Calculated properties

Crystal & Symmetry & Functional & Elastic stiffness c44 [GPa] & Poisson's ratio (Voigt–Reuss–Hill average) \\
\hline
hexagonal Ga$_{2}$PdPtTi$_{2}$ & No. 187 & PET-MAD-S 1.6 (machine-learned potential) & 37.59 & 0.340 \\